Calculated properties

molybdenum diphosphide [No. 12], (100)-oriented surface, 7.4 Å thick layer
functional: DFT-PBE
average nearest-neighbor distance ⟨d_NN⟩: 2.420 angstrom
z_max − z_min of the slab's atomic positions: 5.631 angstrom
shortest interatomic distance d_min: 2.283 angstrom

Nb2Mo3 [No. 12], (100)-oriented surface, 19.4 Å thick layer
functional: DFT-r2SCAN
average nearest-neighbor distance ⟨d_NN⟩: 2.676 angstrom
z_max − z_min of the slab's atomic positions: 17.87 angstrom
shortest interatomic distance d_min: 2.527 angstrom

MgAl [No. 166], (10-10)-oriented surface, 4.4 Å thick layer
functional: DFT-PBE
average nearest-neighbor distance ⟨d_NN⟩: 2.886 angstrom
z_max − z_min of the slab's atomic positions: 3.389 angstrom
shortest interatomic distance d_min: 2.876 angstrom

ordered Pb2Si0.5Ge0.5 [No. 123], (101)-oriented surface, 4.1 Å thick layer
functional: DFT-PBE
average nearest-neighbor distance ⟨d_NN⟩: 2.818 angstrom
z_max − z_min of the slab's atomic positions: 2.270 angstrom
shortest interatomic distance d_min: 2.763 angstrom

LiAl3, (111)-cut slab, thickness ~12 Å, Ga replacing the outermost Al atoms
functional: DFT-PBEsol
average nearest-neighbor distance ⟨d_NN⟩: 2.807 angstrom
thickness t measured between outermost atomic centres: 9.688 angstrom
distance from a substituted site to the nearest host atom in the film: 2.821 angstrom

Ta2O5 [Pmmn], (010) surface, 19.5 Å film
functional: DFT-PBEsol
average nearest-neighbor distance ⟨d_NN⟩: 1.931 angstrom
z_max − z_min of the slab's atomic positions: 17.52 angstrom
shortest interatomic distance d_min: 1.881 angstrom

ordered In0.5Ga0.5 [No. 221], (110)-oriented surface, 12.5 Å thick layer
functional: DFT-PBEsol
average nearest-neighbor distance ⟨d_NN⟩: 3.031 angstrom
z_max − z_min of the slab's atomic positions: 9.907 angstrom
shortest interatomic distance d_min: 3.006 angstrom

cuprite (cuprous oxide), (111)-oriented surface, 10.0 Å thick layer
functional: DFT-PBE
average nearest-neighbor distance ⟨d_NN⟩: 1.869 angstrom
z_max − z_min of the slab's atomic positions: 8.874 angstrom
shortest interatomic distance d_min: 1.842 angstrom